crystal	space group	method	result
Sr3DyRhO6	R-3c	r2SCAN	electron polaron binding energy E$_p$ 311 meV
orthorhombic Ba$_2$SnSe$_3$F$_2$	Pnma, No. 62	r²SCAN+rVV10 and r²SCAN	electron polaron binding energy E$_p$ 66 meV; polaronic electron mass 1.4 m_e